{"formula": "LaSnSi", "sg": "Cmcm", "xc": "r2SCAN meta-GGA", "imaginary part of the dielectric constant due to interband transitions at 0.5 eV": 27, "imaginary part of the dielectric constant due to interband transitions at 0.75 eV": 27, "imaginary part of the dielectric constant due to interband transitions at 1 eV": 28, "imaginary part of the dielectric constant due to interband transitions at 1.25 eV": 26, "imaginary part of the dielectric constant due to interband transitions at 1.5 eV": 23, "imaginary part of the dielectric constant due to interband transitions at 2 eV": 17}
{"formula": "LaAgAuGe2", "sg": "I-4m2", "xc": "r2SCAN meta-GGA", "electronic density of states at the Fermi level N(EF) [per eV per atom]": 0.26}
{"formula": "Sc2Pt4AlSi", "sg": "Amm2", "xc": "r2SCAN meta-GGA", "mean atoms-in-molecules (AIM) charge on Sc [e]": 1.70, "mean atoms-in-molecules (AIM) charge on Pt [e]": -1.56, "mean atoms-in-molecules (AIM) charge on Al [e]": 1.99, "mean atoms-in-molecules (AIM) charge on Si [e]": 0.85}
{"formula": "Eu2TiSbO7", "sg": "Ima2", "xc": "r2SCAN meta-GGA", "electronic density of states at the Fermi level N(EF) [per eV per atom]": 0.70}